DFT results

## SnAg₂Au [Ama2, #40]
SevenNet-l3i5 (machine-learned potential) results
remark: without LO-TO splitting
top optical phonon: 127 cm⁻¹